When a (10-10) slab of Ru2B3 (ruthenium boride) (space group P63/mmc, hexagonal) (slab: large) is calculated with the study of adsorption in HSE06 (starting from r²SCAN's structures), the H2O adsorption energy (HSE06) is -0.66 eV, the NH3 adsorption energy (HSE06) is -1.46 eV and the E_ads(H2O) − E_ads(NH3) (HSE06) is 0.804 eV.

When a (110) slab of Ti2Si2O7 (space group C2/m, monoclinic) is calculated with the study of adsorption in HSE06 (starting from r²SCAN's structures), the H2O adsorption energy (HSE06) is -0.90 eV and the E_ads(H2O) − E_ads(NH3) (HSE06) is 0.15 eV.

We ran the study of adsorption in HSE06 (starting from r²SCAN's structures) on a (010) slab of CdZn2O3 (cadmium zinc oxide) (space group Cc, monoclinic) and found that its H2O adsorption energy (HSE06) is -1.18 eV, its NH3 adsorption energy (HSE06) is -1.16 eV and its E_ads(H2O) − E_ads(NH3) (HSE06) is -0.03 eV.

When a (010) slab of CuPtSbS2 (space group Cmc21, orthorhombic) (slab: large) is calculated with the study of adsorption in HSE06 (starting from r²SCAN+rVV10's structures), the H2O adsorption energy (HSE06) is -0.41 eV.

When a (10-10) slab of AuScO2 (gold scandium oxide) (space group P63/mmc, hexagonal) is calculated with the study of adsorption in HSE06 (starting from r²SCAN's structures), the H2O adsorption energy (HSE06) is -0.70 eV.

We ran the study of adsorption in HSE06 (starting from r²SCAN+rVV10's structures) on the (001) surface of NdOCl (space group P4/nmm) (slab: large) and found that its H2O adsorption energy (HSE06) is -0.62 eV.

When a (100) slab of Sr2GaSbO6 (space group I4/m, tetragonal) is calculated with the study of adsorption in HSE06 (starting from r²SCAN's structures), the H2O adsorption energy (HSE06) is -0.83 eV.

We ran the study of adsorption in HSE06 (starting from r²SCAN's structures) on a (010) slab of Ba2V2O7 (barium vanadium oxide) (space group P-1, triclinic) and found that its H2O adsorption energy (HSE06) is -0.80 eV, its NH3 adsorption energy (HSE06) is -0.63 eV and its E_ads(H2O) − E_ads(NH3) (HSE06) is -0.17 eV.

We ran the study of adsorption in HSE06 (starting from r²SCAN's structures) on the (11-20) surface of Zn3ScGaO6 (space group R3m) and found that its H2O adsorption energy (HSE06) is -1.32 eV.

We ran the study of adsorption in HSE06 (starting from r²SCAN's structures) on a (0001) slab of hexagonal ZnTiO3 (slab: large) and found that its H2O adsorption energy (HSE06) is -0.68 eV, its NH3 adsorption energy (HSE06) is -0.95 eV and its E_ads(H2O) − E_ads(NH3) (HSE06) is 0.27 eV.

We ran the study of adsorption in HSE06 (starting from r²SCAN's structures) on the (01-12) surface of delafossite CuRhO2 (space group R-3m) and found that its H2O adsorption energy (HSE06) is -1.03 eV, its NH3 adsorption energy (HSE06) is -1.46 eV and its E_ads(H2O) − E_ads(NH3) (HSE06) is 0.43 eV.